Computed values

Q: What does r2SCAN on HSE06 geometries give for a $\mathrm{Na_{Mg}}$-$\mathrm{Na_{Mg}}$ pair in periclase (magnesium oxide) (charge 0, spin 1, about D2h symmetry, nucleus: O with 6 Mg at 2.11 to 2.20 Å, 2.65 Å from the atom with the most spin, mean of 2 alike) (remark: HSE06, which gave the structure, may spread the hole too far; in a test radical the isotropic part was over 25% off the all-electron value)?
A: The isotropic ¹⁷O hyperfine coupling a is -14.9 MHz and the axial ¹⁷O hyperfine coupling b (A∥ = a + 2b) is -16.2 MHz.